Simulation summary

Crystal & Symmetry & System & Method & Remark & ¹⁹F isotropic hyperfine interaction A$_{iso}$ [MHz] & Axial component b of the fluorine-19 hyperfine interaction (A∥ = a$_{iso}$ + 2b) [MHz] \\
\hline
monoclinic hafnium oxide & P2$_1$/c & Nb$_\text{Hf}$-F$_\text{i}$ pair, charge +1, spin 1/2, about C1 symmetry, nucleus: F with 2 O at 2.09 to 2.34 Å and 3 Hf at 2.23 to 2.42 Å, part of the defect, 2.09 Å from the atom with the most spin & hybrid DFT (HSE06) & in a test radical the isotropic part was over 25% off the all-electron value & 318 & 181 \\